When Si(Al) (next to 4 Cu and 4 Ir) in IrCoCuAl3 (space group No. 99) (1 out of 12) is calculated with r2SCAN meta-GGA, the energy of substitution is 1.1 eV.
When Li(Cu) in TiCuAl4 (space group No. 65) (1 out of 4) is calculated with PET-OMat-S (machine-learned potential), the energy of substitution is 0.5 eV.
We ran SevenNet-0 (machine-learned potential) on Hf(Pb) (site 2 of 2) in LiBiPb2O6 (space group No. 146) (1 out of 6) and found that its energy of substitution is -7.8 eV.
When Te substituting for As in InGa2P2As (space group I-4m2) (1 in 5) is calculated with MACE-MPA-0+D3(BJ) (machine-learned potential), the energy of substitution is 0.1 eV.
We ran r2SCAN meta-GGA on Sn(Bi) in Li2NbBiO6 (space group No. 146) (1 out of 4) (remark: doubtful: it includes the strain energy of another functional's geometry) and found that its energy of substitution is -0.9 eV.
When P(Sn) in half-Heusler ZrPdSn (1 out of 8) is calculated with DFT (PBE), the energy of substitution is 0.6 eV.
We ran MACE-MPA-0 (machine-learned potential) on In(Ga) in Sc4GaN5 (space group No. 166) (1 out of 4) and found that its energy of substitution is 0.9 eV.
When Se(Br) in RbSn2AsBr2 (space group No. 187) (1 out of 8) is calculated with PET-OMat-S (machine-learned potential), the energy of substitution is 1.0 eV.
We ran DFT (PBE) on Ge(P) (next to 3 Al and 1 Ga) in Ga2AlP2As (space group No. 156) (1 out of 8) and found that its energy of substitution is 1.9 eV.
When Si(Sb) (site 1 of 2) in Sb4Se3Te3 (space group No. 2) (1 out of 12) is calculated with rVV10, the energy of substitution is 0.8 eV.
We ran MACE-MPA-0+D3(BJ) (machine-learned potential) on P(Se) (site 2 of 3) in InGa3TeSe3 (space group No. 156) (1 out of 12) and found that its energy of substitution is 1.4 eV.
When Ga(Sn) in SnSi2Ge3 (space group No. 156) (1 out of 4) is calculated with DFT (PBEsol), the energy of substitution is -0.1 eV.
We ran DFT-LDA on Cl(Se) in AgTlSe (space group No. 62) (1 out of 8) (remark: doubtful: it includes the strain energy of another functional's geometry) and found that its energy of substitution is -0.4 eV.
We ran PET-OMat-S (machine-learned potential) on Sb(Si) (next to 4 Ge, 3 Nb, 1 Si and 2 W) in NbWGeSi3 (space group No. 6) (1 out of 12) and found that its energy of substitution is 1.4 eV.
When Sn substituting for Ga in chalcopyrite CuGaSe2 (space group I-42d) (1 in 8) is calculated with MACE-MPA-0+D3(BJ) (machine-learned potential), the energy of substitution is 1.0 eV.
When Si substituting for As (next to 3 Ga and 1 In) in In3Ga2As2Sb3 (space group Cm) (1 in 6) is calculated with PBE+D3(BJ) (remark: doubtful: it includes the strain energy of another functional's geometry), the energy of substitution is 0.9 eV.
When Mo(Hf) in HfTiSi4 (space group No. 22) (1 out of 6) is calculated with r2SCAN meta-GGA (remark: doubtful: it includes the strain energy of another functional's geometry), the energy of substitution is 0.0 eV.
We ran MS2 on I(S) in Mo2SSe3 (space group No. 156) (1 out of 4) (remark: doubtful: it includes the strain energy of another functional's geometry) and found that its energy of substitution is 1.9 eV.
When Sn(Ga) in zincblende gallium antimonide (space group No. 216) (1 out of 16) is calculated with DFT (PBE) (remark: doubtful), the energy of substitution is 0.5 eV.
When Mg(Cd) in chalcopyrite cadmium germanium phosphide (space group No. 122) (1 out of 8) is calculated with DFT (PBEsol), the energy of substitution is -0.8 eV.
When F(H) in actinium dihydride (space group No. 225) (1 out of 32) is calculated with r²SCAN+D3(BJ)-ATM, the energy of substitution is -4.9 eV.
We ran PBE+D3(BJ) on Si(Bi) in BiSbBr6 (space group No. 146) (1 out of 4) and found that its energy of substitution is 1.5 eV.
We ran DFT-LDA on Hg(In) (site 4 of 4) in In4GaAs5 (space group No. 8) (1 out of 12) (remark: doubtful: it includes the strain energy of another functional's geometry) and found that its energy of substitution is 1.0 eV.
When Mn(Co) in CoAl3 (space group No. 123) (1 out of 8) is calculated with r2SCAN meta-GGA, the energy of substitution is 0.7 eV.
When Nb(Sn) in SnSi4C5 (space group No. 156) (1 out of 4) is calculated with DFT (PBE), the energy of substitution is -1.2 eV.
We ran DFT (PBEsol) on Al substituting for Si (site 1 of 2) in GeSi3O8 (space group Cmmm) (1 in 6) and found that its energy of substitution is 1.1 eV.
We ran vdW-DF-C09 on W(Al) (site 3 of 3) in Al3GaO6 (space group No. 146) (1 out of 12) (remark: doubtful: it includes the strain energy of another functional's geometry) and found that its energy of substitution is 6.6 eV.
We ran optB88-vdW on Au(Cu) in CuSnO2 (space group No. 99) (1 out of 8) (remark: doubtful: it includes the strain energy of another functional's geometry) and found that its energy of substitution is 1.4 eV.
When Rb substituting for Ba in rhombohedral BaTiO3 (space group R3m) (under -1% of biaxial strain in the (0001) plane, 1 in 7) is calculated with DFT (PBE), the energy of substitution is 4.5 eV.
We ran DFT (PBE) on In(Li) in Pd3Li (space group No. 221) (1 out of 8) and found that its energy of substitution is -0.5 eV.
We ran DFT-LDA on N(O) in rutile vanadium dioxide (1 out of 16) and found that its energy of substitution is 3.2 eV.
We ran DFT (PBEsol) on Nb(Ti) in Ta2TiMoC2 (space group No. 156) (1 out of 4) and found that its energy of substitution is 0.1 eV.